First-principles data

DFT-PBEsol predicts that P(Ga)⁰ (site 2 of 4) in Al₂Ga₄P₃As₃ (space group P1) (36-atom supercell, elemental reference states) has a formation energy E_f of 2.5 eV.
PBEsol+D3(BJ) predicts that Vac(P)⁰ (site 2 of 4) in Al₇P₄As₃ (space group R3m) (42-atom supercell, elemental reference states) (remark: doubtful: it includes the strain energy of another functional's geometry) has a formation energy E_f of 4.3 eV.
DFT-PBEsol gives Cl(O) (next to 2 Pb) in Ruddlesden-Popper barium orthoplumbate (space group I4/mmm) (5% Cl doping) a unit cell dimension c of 13.31 Å, an avg. dopant–NN distance (2 neighbors) of 2.565 Å and an atomic volume change ΔΩ/Ω0 of 5.225 %.
PET-OMat-S (machine-learned potential) predicts that the (110) Mn₂NiZn surface (space group P4/mmm) (8.3 Å slab) has a γ_surf of 1.6 J m⁻².
DFT-PBE gives the (100) SnCd₂Te₃ surface (space group I4/mmm) (8.8 Å slab) a γ_surf of 0.2 J m⁻².
DFT-PBEsol predicts that MgSnSi₂O₆ (space group C2/c) has a mean atomic volume of 12 A^3/atom.
DFT (LDA) gives Vac(Al)⁰ in Re₂AlB₂ (space group Cmmm) (25 atoms per supercell) an electronic DOS in a window of about ±0.4 eV centered on the Fermi energy of 0.306 states/eV per atom.
DFT-r2SCAN gives TaW (space group Cmmm) an E_f of -0.1 eV/atom.
DFT-PBEsol predicts that the (111) surface of NiSi2 (space group Fm-3m) (6.2 Å film) has a mean nearest-neighbor separation of 2.305 Å, a height difference between the highest and lowest nuclei in the film of 4.390 Å and a minimum interatomic distance of 2.303 Å.
DFT-HSE06 gives HgGeSe₂ (space group Pmn2₁) a calculated minimum direct band gap of 1.049 eV.
DFT (LDA) gives ordered Na₀.₅Li₀.₅S (space group C2/m) (remark: doubtful: it includes the strain energy of another functional's geometry) an E_f of -1.0 eV/atom.
DFT-PBEsol gives the (100) InAl₂P₂As surface (space group Imm2) (8.0 Å slab) an electron affinity χ of 4.2 eV.
DFT-PBEsol gives the (112̄0) CaZn₂Sb₂ surface (space group P3̄m1) (6.6 Å slab) an ionization potential (IP) of 4.0 eV.
DFT-PBE gives the (110) surface of β-HgS (space group F-43m) (18.7 Å film) an electron affinity χ of 5.4 eV.
DFT-PBEsol gives ordered Sc₀.₇₅Al₀.₂₅N (space group Pm3̄m) a cell length a of 4.387 Å, a crystal density of 4.284 g/cm^3, a mean nearest-neighbor separation of 2.194 Å and a mean Al–neighbor distance (6 nearest neighbors) of 2.194 Å.
r2SCAN+D3(BJ) gives Sr substituting for Ba in BaH2 (space group Pnma) (1 in 8) (remark: doubtful: it includes the strain energy of another functional's geometry) a substitutional energy of 0.0 eV.
AM05 gives Vac(La)⁰ in La₂PbSnO₆ (space group R3̄) (30 atoms per supercell) (remark: doubtful) a net spin magnetic moment per cell of 0.118 μ_B and a highest spin moment of any atom of 0.024 μ_B.
DFT-PBEsol gives the (112̄0) ordered Ga₀.₅Al₀.₅As₀.₇₅Sb₀.₂₅ surface (space group R3m) (10.2 Å slab) a mean nearest-neighbor separation of 2.466 Å, a height difference between the highest and lowest nuclei in the film of 9.238 Å and a minimum interatomic distance of 2.423 Å.
DFT (LDA) predicts that a sheet of beta-GaS (space group P63/mmc) (2 layers) has an ionization potential (IP) of 6.1 eV. When GaS (P63/mmc) is measured, the ionisation energy is 6.5 eV.
DFT-PBE predicts that the (0001) dipotassium oxide surface (space group P3̄) (13.6 Å slab) has an electron affinity χ of 1.4 eV.
PET-MAD-S 1.6 (machine-learned potential) gives HfTi₂N₃ (space group Immm) a lowest ω_opt(Γ) (< 0 if imaginary) of 150.9 1/cm.
DFT-r2SCAN gives the (110) mercury telluride surface (space group F4̄3m) (6.9 Å slab) an electron affinity χ of 4.1 eV. In the lab, HgTe (F-43m) shows an electron affinity of 5.5 eV.
LDA+U gives cobalt tantalate (space group P4₂/mnm) a highest spin moment of any atom of 2.658 μ_B.
revTPSS predicts that Nᵢ⁰ in Ti₅SiN₈ (space group I4̄) (28-atom supercell, elemental reference states) (remark: doubtful: it includes the strain energy of another functional's geometry) has a formation energy E_f of 1.9 eV.